We ran r²SCAN+rVV10 on a wurtzite Al0.86B0.14N(0001) film sandwiched between N-terminated VN(111) electrodes under short-circuit conditions (8 cation planes thick, ordered alloy with zigzag chains of the rarer cation, rock-salt VN strained to fit the film, single domain, at the interface that the polarization points away from) (remark: not checked against measurements; an electrode reconstructed; an interface reacted) and found that its area-normalised count of contacts from film aluminum to electrode vanadium is 14.3 per nm², its minimum Al(film)–V(electrode) interatomic distance d_min is 2.85 Å and its avg. contact length, film Al to electrode V is 3.08 Å.